Simulation summary

compound & space group & theory & energy of formation [eV/atom] \\
\hline
trigonal PdMn₂I₆ & #162 & r2SCAN+U+rVV10 & -0.62 \\
tetragonal Ni₄SrGe₄ & #87 & r2SCAN & -0.32 \\
monoclinic CaPuP₂O₈ & #12 & r2SCAN & -2.96 \\
orthorhombic Pt₅Pd₆Zr & #71 & r2SCAN & -0.35 \\
Bi3MnSe6 & R3 & r2SCAN+rVV10 & -0.42 \\
MoAlSb & I4mm & r2SCAN & -0.15 \\
RbLuCuSe3 & Cmcm & r2SCAN+rVV10 & -1.35 \\
Mg3PdGa12 & P4/mmm & r2SCAN & -0.07 \\
Bi4V2O11 & P21/c & r2SCAN & -1.88 \\
rhombohedral PtRb₄O₂ & #166 & r2SCAN+rVV10 & -0.93 \\
Ca2MgZn2 & Cmmm & r2SCAN & -0.21 \\
orthorhombic Ti₂Ge & #62 & r2SCAN & -0.60 \\
trigonal Cd₂BaCs₃Cl₉ & #164 & r2SCAN+rVV10 & -2.12 \\
monoclinic Ca₆Sb₂PS & #14 & r2SCAN+rVV10 & -1.39 \\
SrCaZnF6 & P-31c & r2SCAN & -3.62 \\
tetragonal BaCu₄VO₁₇P₄ & #90 & r2SCAN+U & -2.19 \\
orthorhombic NpTlK₂O₅ & #71 & r2SCAN & -2.19 \\
C4H32Ca3O26P2 & P-1 & r2SCAN+rVV10 & -1.40 \\
monoclinic Pt₃MgB & #5 & r2SCAN & -0.60 \\
monoclinic TaTi & #11 & r2SCAN & 0.05 \\
triclinic Ti₂RbCl₈ & #2 & r2SCAN+U+rVV10 & -1.80 \\
trigonal Sc₂YP₃ & #164 & r2SCAN & -1.73 \\
monoclinic CrVAs₄ & #8 & r2SCAN & -0.25 \\
double perovskite CrFeLa₂O₆ & #14 & r2SCAN+U & -3.01 \\